Computed values

| formula | system | method | remark | lowest stable charge state q [e] |
|---|---|---|---|---|
| MgO | interstitial Ni atom (Niᵢ) | r2SCAN with HSE06 band edges | a lower state may be missing; a further charge may be stable | 0.00 |